First-principles data

With SCAN0, we obtain for CaP4 (P2_1/c) a calculated smallest direct gap of 2.576 eV. Calculations on Pb2HgSn3S6 (C2/m) with PBEsol yield a formation energy of -0.43 eV/atom.